Computed values

crystal  system  theory  remark  initial-state oxygen 1s core-electron binding energy minus its mean value in the film without defects [eV]  initial-state O 1s core-level binding energy shift relative to the same atom in the defect-free structure [eV]
non-crystalline InGaZnO$_4$ formed by cooling at 3 kelvin per picosecond  O atom (bonded to 1 In, 1 Ga and 2 Zn; 3.49 Å from the defect) at interstitial H (charge -1; as H on metal; nearest metals In at 1.7 Å, Zn at 2.5 Å, Ga at 2.7 Å, Ga at 2.7 Å and Ga at 3.6 Å)  DFT (r2SCAN)  not checked against measurements; a learned potential made the glass; usually not the lowest form at this charge; includes a lasting rearrangement of the glass; without the cell's charged background, about 0.2 eV higher per unit of positive charge; with the core hole its sign may differ  0.71  -0.08
amorphous In-Ga-Zn-O (In:Ga:Zn = 1:3:6)  O atom (bonded to 2 Ga and 1 Zn; 1.76 Å from the defect) at interstitial H (charge -1; as a hydroxyl; nearest metals Zn at 2.5 Å, Zn at 2.5 Å, Zn at 2.6 Å, Zn at 2.8 Å and Zn at 3.0 Å)  DFT (r2SCAN)  not checked against measurements; a learned potential made the glass; it may ionize in a larger cell; metals trap two of the electrons, and in HSE06 such forms are almost never as stable as charge +1; without the cell's charged background, about 0.2 eV higher per unit of positive charge; with the core hole its sign may differ  -0.30  0.05
amorphous In-Ga oxide (In:Ga = 3:1)  O atom (bonded to 4 In; 3.85 Å from the defect) at interstitial H (charge -1; as a hydroxyl; nearest metals In at 2.6 Å, In at 2.6 Å, In at 3.2 Å, Ga at 3.2 Å and In at 3.3 Å)  DFT (r2SCAN)  not checked against measurements; a learned potential made the glass; it may ionize in a larger cell; metals trap two of the electrons, and in HSE06 such forms are almost never as stable as charge +1; without the cell's charged background, about 0.2 eV higher per unit of positive charge; with the core hole its sign may differ  -0.23  -0.01
amorphous Ga-Zn oxide (Ga:Zn = 2:1)  O atom (bonded to 2 Ga and 1 Zn; 3.60 Å from the defect) at interstitial H (charge -1; as a hydroxyl; nearest metals Ga at 2.5 Å, Ga at 2.5 Å, Zn at 2.9 Å, Ga at 3.0 Å and Ga at 3.2 Å)  DFT (r2SCAN)  not checked against measurements; a learned potential made the glass; metals trap two of the electrons, and in HSE06 such forms are almost never as stable as charge +1; includes a lasting rearrangement of the glass; without the cell's charged background, about 0.2 eV higher per unit of positive charge; with the core hole its sign may differ  -0.11  -0.07
amorphous indium zinc oxide with an atomic In:Zn ratio of 5:1  O atom (bonded to 3 In; 3.38 Å from the defect) at an O vacancy (charge 0; the missing O was bonded to 3 In; nearest metals In at 1.9 Å, In at 2.5 Å, In at 2.5 Å, In at 3.1 Å and In at 3.3 Å)  DFT (r2SCAN)  not checked against measurements; a learned potential made the glass; it may ionize in a larger cell; with the core hole its sign may differ  -0.19  0.18